DFT results

formula  symmetry  case  functional  remark  result
intermetallic ZrCoPb  P-62m, No. 189  -  r2SCAN meta-GGA  -  total magnetic moment per atom 0.00 μB per atom
manganese titanium oxide (MnTi2O4)  P41, No. 76  -  r²SCAN+U+rVV10  -  calculated minimum direct band gap 1.18 eV
ThTeCl2  Cmc21  -  r²SCAN+rVV10  -  total magnetic moment per atom 0.00 μB per atom
MnC2O4  P21/c, No. 14  -  r²SCAN+U+rVV10  -  maximum on-site magnetic moment 4.23 Bohr magnetons; J_s 0.00 T; energy of the lowest non-ferromagnetic order relative to the ferromagnetic state -9 meV per magnetic atom
nickel iron chloride (Ni2FeCl7)  P1, No. 1  -  r²SCAN+rVV10  the magnetic order is undecided  maximum on-site magnetic moment 3.89 Bohr magnetons; J_s 0.06 T; energy of the lowest non-ferromagnetic order relative to the ferromagnetic state -14 meV per magnetic atom
Ba5O2S3  I4/mmm, No. 139  -  HSE06 hybrid DFT  -  calculated band-gap energy 1.11 eV
CuCo2S4  Fd-3m  -  r2SCAN meta-GGA  -  lowest plasma frequency ω_p along any direction 2.52 eV; plasma frequency maximized over polarization directions 2.52 eV; RMS Fermi velocity v_F,rms 2.43 10⁵ m/s; ρ × λ 20.2 10⁻¹⁶ Ω m²; ρ × λ (best axis) 20.2 10⁻¹⁶ Ω m²; worst-axis ρλ product 20.2 10⁻¹⁶ Ω m²
intermetallic Gd8Mg4Ni7  Amm2, No. 38  -  r2SCAN meta-GGA  -  cell volume per atom 21.4 Å^3/atom
Co6Fe3Ge3O16  Cm, No. 8  -  r²SCAN+U  -  E_form -1.58 eV/atom
BiSnO2Cl  I4mm, No. 107  -  r²SCAN+rVV10  -  E_form -1.47 eV/atom
strontium lanthanum tantalum oxide (Sr2LaTaO6)  P21/c, No. 14  -  r2SCAN meta-GGA  -  ρ_calc 6.52 g cm⁻³; energy relative to competing phases 5 meV atom⁻¹; cohesive energy (E_coh) 6.62 eV/atom
cubic K2TeCl6  Fm-3m  -  r2SCAN meta-GGA  -  total magnetic moment per atom 0.00 μB per atom
Lu7P3S6  P-31m, No. 162  -  r2SCAN meta-GGA  -  B_0 66 GPa
NbI4Br  I4, No. 79  -  r²SCAN+rVV10  -  E_form -0.57 eV/atom
SrMnAsF  P4/nmm, No. 129  double counting: following, kelvin: 600  PBEsol+DMFT at 600 K  -  percentage of magnetic-ion-derived states at the poorer edge of the DMFT gap E_g, reported as 0 if E_g is zero or set by a wide band 20 %
intermetallic Ba2Ag4HgAl5  Amm2, No. 38  -  r2SCAN meta-GGA  -  cell volume per atom 22.4 Å^3/atom